First-principles data

rev-vdW-DF2 run on reaction Hf(cyclo[CCHCHCHCH])Cl* → Hf(cyclo[CCHCHCHCH])* + Cl* on Hf/N-terminated HfN(100) finished: Hf–Cl distance in the transition state, breaking bond = 3.92 Å, magnitude of the TS imaginary frequency with the slab atoms held fixed = 47 1/cm, net QTAIM charge on the adsorbate in the transition state = -0.81 e, zero-point energy correction to the forward activation energy = -0.01 eV